With DFT (r2SCAN), we obtain for the calcium zinc nitride CaZn2N2 (P-3m1, No. 164) a theoretical density of 5.39 g/cc, a formation energy ΔEcp relative to the most competing phases of -95 meV/atom and a cohesive energy of 3.47 eV/atom.
Calculations on L12 La3In (Pm-3m) with DFT (r2SCAN) yield a theoretical density of 6.73 g/cc, a formation energy ΔEcp relative to the most competing phases of 6 meV/atom, a cohesive energy of 3.93 eV/atom and a density of states at the Fermi energy of 1.18 per eV per atom.
Calculations on cubic RbTaO3 with DFT (r2SCAN) yield a theoretical density of 7.96 g/cc, a formation energy ΔEcp relative to the most competing phases of 24 meV/atom and a cohesive energy of 6.28 eV/atom.
Calculations on the lutetium indium selenide Lu3InSe6 (C2/m, No. 12) with r²SCAN+rVV10 yield a theoretical density of 7.02 g/cc, a formation energy ΔEcp relative to the most competing phases of 69 meV/atom and a cohesive energy of 4.93 eV/atom.
With DFT (PBE), we obtain for the lutetium hafnium nitride Lu3HfN4 (Pm-3m, No. 221) a theoretical density of 12.22 g/cc, a formation energy ΔEcp relative to the most competing phases of -21 meV/atom, a cohesive energy of 6.76 eV/atom and a density of states at the Fermi energy of 0.13 per eV per atom.
With r²SCAN+rVV10, we obtain for CrVO4-type InVO4 a theoretical density of 4.77 g/cc, a formation energy ΔEcp relative to the most competing phases of -57 meV/atom and a cohesive energy of 5.48 eV/atom. As measured, InVO4 (phase not stated) has a density of 4.61 g/cm³ (crystalline phase).
Calculations on intermetallic ThPa3 (Pm-3m, No. 221) with DFT (PBE) yield a theoretical density of 14.38 g/cc, a cohesive energy of 6.72 eV/atom and a density of states at the Fermi energy of 1.84 per eV per atom.
With optB86b-vdW, we obtain for ZrTiSe4 (P2/m) a theoretical density of 5.41 g/cc, a formation energy ΔEcp relative to the most competing phases of 19 meV/atom and a density of states at the Fermi energy of 0.19 per eV per atom.
Calculations on NaSnF3 (R-3) with r²SCAN+rVV10 yield a theoretical density of 3.66 g/cc, a formation energy ΔEcp relative to the most competing phases of 36 meV/atom and a cohesive energy of 4.11 eV/atom.
Calculations on the calcium palladium arsenide Ca2Pd8As (P4/mmm, No. 123) with DFT (r2SCAN) yield a theoretical density of 8.99 g/cc, a formation energy ΔEcp relative to the most competing phases of 39 meV/atom, a cohesive energy of 4.17 eV/atom and a density of states at the Fermi energy of 0.28 per eV per atom.
Calculations on YIr (Cmcm) with r²SCAN+rVV10 yield a theoretical density of 10.92 g/cc, a formation energy ΔEcp relative to the most competing phases of 77 meV/atom, a cohesive energy of 6.73 eV/atom and a density of states at the Fermi energy of 0.24 per eV per atom.
With r²SCAN+rVV10, we obtain for KBaSrPt (P3m1) a theoretical density of 3.93 g/cc, a formation energy ΔEcp relative to the most competing phases of 38 meV/atom, a cohesive energy of 3.27 eV/atom and a density of states at the Fermi energy of 0.49 per eV per atom.
Calculations on intermetallic ThAl4 (Imma, No. 74) with DFT (r2SCAN) yield a theoretical density of 5.57 g/cc, a formation energy ΔEcp relative to the most competing phases of 37 meV/atom, a cohesive energy of 4.37 eV/atom and a density of states at the Fermi energy of 0.58 per eV per atom.
With DFT (r2SCAN), we obtain for intermetallic MnNi5 (P2/m, No. 10) a theoretical density of 8.71 g/cc, a formation energy ΔEcp relative to the most competing phases of 74 meV/atom, a cohesive energy of 4.48 eV/atom and a density of states at the Fermi energy of 0.82 per eV per atom.
With DFT (r2SCAN), we obtain for Be15GeS16 (I-43m, No. 217) a theoretical density of 2.47 g/cc.
With DFT (r2SCAN), we obtain for the lithium palladium hydride LiPdH (P4/mmm, No. 123) a theoretical density of 6.35 g/cc, a formation energy ΔEcp relative to the most competing phases of -19 meV/atom, a cohesive energy of 3.09 eV/atom and a density of states at the Fermi energy of 0.17 per eV per atom.
Calculations on intermetallic SmPtAgSn2 (P4/nmm, No. 129) with DFT (r2SCAN) yield a theoretical density of 10.11 g/cc, a formation energy ΔEcp relative to the most competing phases of 22 meV/atom and a density of states at the Fermi energy of 0.33 per eV per atom.
With DFT (r2SCAN), we obtain for the strontium niobium fluoride SrNbF7 (P312, No. 149) a theoretical density of 3.26 g/cc, a formation energy ΔEcp relative to the most competing phases of 134 meV/atom and a cohesive energy of 5.19 eV/atom.
With r²SCAN+rVV10, we obtain for K3BiAs6Se12 (P-3, No. 147) a theoretical density of 4.56 g/cc, a formation energy ΔEcp relative to the most competing phases of -14 meV/atom and a cohesive energy of 3.05 eV/atom.
Calculations on the calcium copper silicide Ca3Cu2Si2 (Immm, No. 71) with DFT (r2SCAN) yield a theoretical density of 3.21 g/cc, a formation energy ΔEcp relative to the most competing phases of 36 meV/atom, a cohesive energy of 3.73 eV/atom and a density of states at the Fermi energy of 0.48 per eV per atom.
With r²SCAN+rVV10, we obtain for Ba2PdBi (Fm-3m) a theoretical density of 7.17 g/cc, a formation energy ΔEcp relative to the most competing phases of 252 meV/atom, a cohesive energy of 3.59 eV/atom and a density of states at the Fermi energy of 0.29 per eV per atom.
Calculations on intermetallic Zr2CoNi5 (Amm2, No. 38) with DFT (r2SCAN) yield a theoretical density of 8.60 g/cc, a formation energy ΔEcp relative to the most competing phases of 37 meV/atom, a cohesive energy of 5.29 eV/atom and a density of states at the Fermi energy of 0.32 per eV per atom.
Calculations on Th3CN2 (Immm, No. 71) with DFT (r2SCAN) yield a theoretical density of 11.31 g/cc, a cohesive energy of 7.15 eV/atom and a density of states at the Fermi energy of 0.376 per eV per atom.
Calculations on intermetallic VPd6Pt3 (Pm, No. 6) with DFT (r2SCAN) yield a theoretical density of 14.29 g/cc, a cohesive energy of 4.85 eV/atom and a density of states at the Fermi energy of 1.113 per eV per atom.